PdTe3 [P-3m1] was studied in r2SCAN, where its volume equals 26.8 Å³/atom. Within a learned potential, on a structure that the potential relaxed and DFT didn't, Ni25Ge5BTe9 [I4] is found to have a volume by a learned potential, on a structure that it relaxed and DFT didn't of 15.75 Å³ per atom, a formation energy by a learned potential, on a structure that it relaxed and DFT didn't of -0.264 eV per atom and an energy above rivals by a learned potential, on a structure that it relaxed and DFT didn't of 46 meV per atom. KNaRh₂Sn₅ [I4/mcm] was studied in r2SCAN, where its volume equals 25.8 Å³/atom. Within r2SCAN, Ho₂Pt(0 1 0) [Pnma] is found to have a work function of 3.20 eV. NiTi₁₃Sn₂O₃₂ [Immm] was studied in r2SCAN+U (remark: the magnetic order is undecided), where its largest atomic moment equals 0.73 μB, its magnetisation equals 0.01 T, its size of the spin polarisation at Fermi level equals 23 % and its lead of parallel spins over the best other order equals 0.0 meV per magnetic atom. Within r2SCAN, PdPtAg [P-3m1] is found to have a density of 14.45 g/cm³, an energy above competing phases of 45 meV/atom, a cohesive energy of 4.23 eV/atom and a states at Fermi level of 0.95 per eV per atom. Within r2SCAN, Ag₃TaO₄ [P4₁22] is found to have a volume of 14.1 Å³/atom. CoW₃N₆ [Cm] was studied in r2SCAN, where its density equals 10.87 g/cm³, its energy above competing phases equals 293 meV/atom, its cohesive energy equals 5.87 eV/atom and its states at Fermi level equals 0.53 per eV per atom. MnCu₃ [Pm3̄m] was studied in r2SCAN, where its volume equals 12.4 Å³/atom. Within r2SCAN+rVV10, Sm4(HO2)(SeO4)4(OH)3 [P1] is found to have a formation energy of -1.79 eV/atom. Within r2SCAN, W₅Ni₂Rh₂Ir₇(1 0 2̄) [Pm] (without spin polarization) is found to have a surface energy of 3.18 J/m2. MgAl₄GeN₆ [Pmn2₁] was studied in r2SCAN, where its bulk modulus equals 195 GPa. Within r2SCAN, Na8Al6Si6O25 [P23] is found to have a bulk modulus of 39 GPa. Bi₂Be₂SiO₇ [P4̄2₁m] was studied in a fit to the RPA's screening (on r2SCAN's bands), where its inverse range of the screening equals 1.37 Å⁻¹. Within r2SCAN+DMFT at 600 K with a fixed double counting, Zr₂FeCo₅B₂ [P4/mbm] (double counting: fixed, kelvin: 600) is found to have a magnetic ions' share of the states at the poorer edge of the gap by DMFT, taken as 0 if there is no gap or a wide band sets it of 0.00 %. MoNi10B3 [Fm-3m] was studied in r2SCAN, where its bulk modulus equals 253 GPa. CuMgO₂ [Cmme] was studied in r2SCAN+U, where its formation energy equals -1.90 eV/atom. The (11-2) surface of ScTi5N4 [C2/m] was studied in r2SCAN, where its work function equals 3.25 eV. Within r2SCAN, Sc₆Ta₂C₇ [P4₃32] is found to have a density of 6.03 g/cm³, an energy above competing phases of 43 meV/atom, a cohesive energy of 6.92 eV/atom and a states at Fermi level of 0.10 per eV per atom. Within r2SCAN+U, VW11O33 [P1] (remark: the magnetic order is undecided) is found to have a magnetic moment of 0.09 μB/atom. Within r2SCAN, HoAuO₂ [P6₃/mmc] (remark: with spin-orbit coupling) is found to have an energy above competing phases of 74 meV/atom. K₂Ca₇ [Cmcm] was studied in r2SCAN+rVV10, where its volume equals 50.0 Å³/atom. Within r2SCAN+rVV10, PbGe₆O₁₄(1 7 2) [C2/m] is found to have a semilocal ionisation energy of 7.89 eV and a semilocal electron affinity of 6.30 eV. ZrRhIr₂PdAu(0 0 1) [C2/m] was studied in r2SCAN (remark: on (001), O next to Pd, H to Au and Pd), where its barrier to splitting gaseous H2O in r2SCAN equals 1.27 eV, its barrier to splitting adsorbed H2O in r2SCAN equals 1.62 eV and its transition-state energy for splitting H2O in r2SCAN equals 1.27 eV. Within r2SCAN+rVV10, Zn4PNCl2 [I-42m] is found to have a shear modulus of 27 GPa and a Young's modulus of 71 GPa. IrOsSbTeSeS [P2₁] was studied in r2SCAN+rVV10, where its volume equals 19.2 Å³/atom. ScZrMnAl₃ [P3̄m1] was studied in r2SCAN, where its formation energy equals -0.52 eV/atom. SnAs₂O₇ [P2₁/c] was studied in r2SCAN, where its computed least direct gap equals 3.59 eV. Pb₄Al₆O₁₃ [I4̄3m] was studied in HSE06, where its computed band gap equals 3.72 eV. lanthanum arsenate [I4₁/amd] was studied in r2SCAN, where its density equals 5.13 g/cm³, its energy above competing phases equals 15 meV/atom and its cohesive energy equals 5.59 eV/atom. Ni₅Zn₂SiB₂ [P4/mbm] was studied in r2SCAN, where its formation energy equals -0.28 eV/atom. La₆FeTe₈ [I4̄] was studied in r2SCAN+rVV10, where its largest atomic moment equals 1.79 μB, its magnetisation equals 0.00 T and its lead of parallel spins over the best other order equals -4.4 meV per magnetic atom.